Simulation summary

hybrid DFT (HSE06) predicts that a neutral Zn monovacancy (VZn) in Zr₃ZnIn₂ intermetallic (space group P4/mmm) (calculated in a cell of 24 atoms) has a DOS within ~0.4 eV of EF of 0.572 states/eV per atom.
hybrid DFT (HSE06) predicts that Rb2LiCdF6 (space group Fm-3m) (remark: doubtful: the average over energy may be far from the value at the Fermi level itself, and can even change the other way) has a DOS within ~0.4 eV of EF of 0.426 states/eV per atom.
hybrid DFT (HSE06) predicts that a neutral Zr vacancy (site 1 of 2) in Hf3Zr4N7 (space group R3) (28-atom cell) has a DOS within ~0.4 eV of EF of 0.202 states/eV per atom.
DFT (PBEsol) predicts that Hg replacing In (HgIn) (site 1 of 7) in Ti₅In₁₁ intermetallic (space group P4mm) (1 out of 22) has a DOS within ~0.4 eV of EF of 0.581 states/eV per atom.
hybrid DFT (HSE06) predicts that Ga replacing In (GaIn) in MgPd₃In₃ intermetallic (space group R3̄m) (1 out of 12) has a DOS within ~0.4 eV of EF of 0.329 states/eV per atom.
HISS gives a neutral As antisite on the C site (AsC) (next to 6 Zr) in NbZrCAs (space group P3̄m1) (calculated in a cell of 32 atoms) a DOS within ~0.4 eV of EF of 0.209 states/eV per atom.
r²SCAN+D3(BJ) gives the titanium niobium oxide TiNbO₄ (space group Pmma) a DOS within ~0.4 eV of EF of 0.331 states/eV per atom, a spin polarization P close to the Fermi level of 73.08 % and a maximum atom-resolved spin moment of 0.323 μB.
HSEsol gives a neutral La monovacancy (VLa) (site 1 of 2) in lanthanum scandium zirconium arsenide La₂ScZrAs₄ (space group P2/m) (calculated in a cell of 32 atoms) a DOS within ~0.4 eV of EF of 0.131 states/eV per atom.
DFT (PBEsol) predicts that Sn substituting for Ga in PtPdAgGa (space group P4mm) (1 in 8) has a DOS within ~0.4 eV of EF of 0.278 states/eV per atom.
hybrid DFT (HSE06) gives a neutral B interstitial in La3Fe2Cu2Si4 (space group Immm) (33-atom cell) a DOS within ~0.4 eV of EF of 0.448 states/eV per atom.
HISS gives Ni replacing Co (NiCo) in manganese cobalt aluminum boride Mn₂CoAl₂B₂ (space group Cmmm) (1 out of 5) a DOS within ~0.4 eV of EF of 0.203 states/eV per atom, a spin polarization P close to the Fermi level of -21.16 %, a net magnetic moment of the simulation cell (spin only) of 13.64 μB and a maximum atom-resolved spin moment of 1.219 μB.
DFT (r2SCAN) predicts that a neutral Nb monovacancy (VNb) (site 1 of 5) in TiNb₁₄Al intermetallic (space group P4/mmm) (calculated in a cell of 32 atoms) has a DOS within ~0.4 eV of EF of 1.151 states/eV per atom.
hybrid DFT (HSE06) gives Pd3Cu3Sn2 (space group Pmmm) a DOS within ~0.4 eV of EF of 0.321 states/eV per atom.
GFN1-xTB (tight binding) predicts that B replacing C (BC) in Ge₆Si₃C (space group I4̄m2) (1 out of 5) has a DOS within ~0.4 eV of EF of 0.123 states/eV per atom.
DFT-LDA gives the neutral Te self-interstitial (Teᵢ) in La₂PTe (space group R3m) (calculated in a cell of 28 atoms) a DOS within ~0.4 eV of EF of 0.449 states/eV per atom.
LAK predicts that the lead ruthenium oxide PbRuO₃ (space group P6₃mc) has a DOS within ~0.4 eV of EF of 0.571 states/eV per atom.
DFT (PBEsol) gives Hf replacing Pd (Hf_{Pd}) in A15 PdV₃ (space group Pm3̄n) (1 out of 8) a DOS within ~0.4 eV of EF of 1.255 states/eV per atom.
r²SCAN+rVV10 gives a neutral Hf monovacancy (VHf) (site 3 of 4) in hafnium titanium nitride Hf₃TiN₄ (space group C2/m) (calculated in a cell of 48 atoms) a DOS within ~0.4 eV of EF of 0.308 states/eV per atom.
DFT (r2SCAN) gives a neutral Au antisite on the Ag site (AuAg) (site 1 of 2) in Au₁₂Ag₃Ga intermetallic (space group P4/mmm) (calculated in a cell of 32 atoms) a DOS within ~0.4 eV of EF of 0.303 states/eV per atom.
HISS gives a neutral Zn vacancy (14-fold site) in TaCu2Zn3 (space group P4/mmm) (24-atom cell) a DOS within ~0.4 eV of EF of 0.285 states/eV per atom.
DFT (r2SCAN) gives CaMg₆Y intermetallic (space group P6̄m2) a DOS within ~0.4 eV of EF of 0.645 states/eV per atom.
hybrid DFT (HSE06) predicts that Ti5Ge3 (space group P63/mcm) has a DOS within ~0.4 eV of EF of 0.426 states/eV per atom.
rev-vdW-DF2 predicts that a neutral Au antisite on the P site (AuP) in barium platinum gold phosphide Ba₆PtAu₂P (space group R3) (calculated in a cell of 40 atoms) has a DOS within ~0.4 eV of EF of 0.687 states/eV per atom.
GAM predicts that a neutral Hf monovacancy (VHf) (site 1 of 2) in GaHf₄C₂Se (space group P6̄m2) (calculated in a cell of 32 atoms) has a DOS within ~0.4 eV of EF of 0.306 states/eV per atom.